First-principles data

Calculations on the point defect S(As) in In2AsSb [No. 122] (site fraction 1/8) with r2SCAN+D3(BJ) (remark: doubtful: it includes the strain energy of another functional's geometry) yield a substitution energy E_sub of 0.02 eV.
With PBEsol, we obtain for the point defect Pt(Pd) (site 1 of 5) in Ag5Pd7 [No. 25] (site fraction 1/21) a substitution energy E_sub of 0.08 eV.
With HSE06, we obtain for the point defect Ag(Ge) in Y5Ge3 [No. 193] (site fraction 1/12) a substitution energy E_sub of 2.46 eV.
Calculations on the point defect Sn(Mg) in MgCN2 (magnesium cyanamide) [No. 166] (site fraction 1/8) with r2SCAN+SOC (remark: doubtful: it includes the strain energy of another functional's geometry) yield a substitution energy E_sub of 4.94 eV.
Calculations on the point defect Na(K) in AlKFr2Cl6 [No. 225] (site fraction 1/4) with HSE06 (remark: doubtful: it includes the strain energy of another functional's geometry) yield a substitution energy E_sub of 0.47 eV.
With PET-MAD-S 1.6 (machine-learned potential), we obtain for the point defect Ag(In) in InPtMg2Sr [No. 107] (site fraction 1/5) a substitution energy E_sub of 0.30 eV.
Calculations on the point defect In(Hg) in GaHg2AgSe4 [No. 121] (site fraction 1/8) with r2SCAN yield a substitution energy E_sub of -0.45 eV.
With rVV10, we obtain for the point defect Cl(S) in Ge6SSeTe4 [No. 156] (site fraction 1/4) (remark: doubtful) a substitution energy E_sub of -0.06 eV.
With SevenNet-0 (machine-learned potential), we obtain for the point defect Sb(Cd) in ZnCdO2 [No. 65] (site fraction 1/8) a substitution energy E_sub of 0.29 eV.
With PET-OMat-S+D3(BJ) (machine-learned potential), we obtain for the point defect Hg(Ga) in GaIn3P3As [No. 38] (site fraction 1/4) a substitution energy E_sub of 1.39 eV.
Calculations on the point defect Ca(Y) (12-fold site) in Pt5Y2Si2 [No. 123] (site fraction 1/8) with r2SCAN yield a substitution energy E_sub of 1.19 eV.
Calculations on the point defect Ga(Nb) in A15 Nb3Te (site fraction 1/24) with PBEsol (remark: doubtful) yield a substitution energy E_sub of 1.38 eV.
With r2SCAN+rVV10, we obtain for the point defect Sn(In) (next to 3 Co and 3 Cu) in In3CuCo [No. 156] (site fraction 1/18) a substitution energy E_sub of 0.07 eV.
With PBEsol, we obtain for the point defect S(C) (site 2 of 5) in SiC (silicon carbide) [No. 156] (site fraction 1/20) (remark: doubtful: the cell, or its vacuum, may be too small for this result) a substitution energy E_sub of 2.18 eV.
Calculations on the point defect Bi(Sb) in Pd2SbTe3 [No. 147] (site fraction 1/6) with PBEsol yield a substitution energy E_sub of 0.05 eV.
With LDA, we obtain for Se substituting for P in In3GaPSb3 [R3m] (1 in 4) (remark: doubtful: it includes the strain energy of another functional's geometry) a substitution energy E_sub of -0.32 eV.